Crystal, System, Functional, Remark, Stable charge with the Fermi level at the VBM of 4H-SiC [e], Stable charge with the Fermi level at the CBM of 4H-SiC [e]
O vacancy near the SiO₂/4H-SiC interface on the polar basal-plane faces, "in a-SiO₂ 0.9 Å from interface 1, the Si-face 4H-SiC(0001)/a-SiO₂ interface", HSE06, one site in one model; shallow levels aren't counted, 2, 0.00